Computed values

a Si dangling bond back-bonded to three O atoms near the SiO₂/Si(110) interface (4.3 Å into the amorphous SiO2 from interface 2, total charge 0, reaction: Si• + HF → Si-F + H) was studied in RPBE (remark: one path at one site in one model; the released atom ends up bonded, not free; may include a change elsewhere in the stack; the reactants have a lower arrangement; not checked against measurements), where its energy of the initial state relative to the neutral dangling bond alone and HF in the gas equals 0.57 eV.

Within RPBE, a Si dangling bond (backed by two C and one N) near the interface of nitrided SiO2 on 4H-SiC(11-20) (0.6 Å into the 4H-SiC from interface 1, total charge 0, reaction: Si• + HF → Si-F + H) (remark: one path at one site in one model; not checked against measurements) is found to have an energy of the initial state relative to the neutral dangling bond alone and HF in the gas of 0.46 eV, an energy of the transition state relative to the neutral dangling bond alone and HF in the gas of 1.13 eV and a reaction energy from separated reactants to separated products of -0.32 eV.

a germanium dangling bond back-bonded to three germanium atoms near the interface of SiO₂ with Ge(001) (0.7 Å into the Ge from interface 1, total charge 0, reaction: Ge• + HF → Ge-F + H) was studied in RPBE (remark: one path at one site in one model; the released atom ends up bonded, not free; an end point may not be fully relaxed; not checked against measurements), where its energy of the initial state relative to the neutral dangling bond alone and HF in the gas equals 0.17 eV, its energy of the transition state relative to the neutral dangling bond alone and HF in the gas equals 1.91 eV, its energy of the final state relative to the neutral dangling bond alone and HF in the gas equals 0.87 eV and its reaction energy from separated reactants to separated products equals 1.68 eV.

Within RPBE, a germanium dangling bond back-bonded to three germanium atoms near the interface of GeO₂ with Ge(001) (1.5 Å into the Ge from interface 2, total charge 0, reaction: Ge• + HF → Ge-F + H) (remark: one path at one site in one model; the released atom ends up bonded, not free; the reactants have a lower arrangement; not checked against measurements) is found to have an energy of the initial state relative to the neutral dangling bond alone and HF in the gas of 0.47 eV.

Within HSE, an interfacial Si dangling bond with two Si and one Ge neighbours at SiO₂ on Si₀.₅Ge₀.₅(001) coherently strained to Si (0.8 Å into the Si0.5Ge0.5 from interface 2, total charge 0, reaction: Si• + HF → Si-F + H) (remark: one path at one site in one model; the bonds that change differ from those named; the released atom ends up bonded, not free; not checked against measurements) is found to have an energy of the initial state relative to the neutral dangling bond alone and HF in the gas of 0.06 eV, an energy of the transition state relative to the neutral dangling bond alone and HF in the gas of 1.42 eV, an energy of the final state relative to the neutral dangling bond alone and HF in the gas of -0.63 eV and a reaction energy from separated reactants to separated products of 0.44 eV.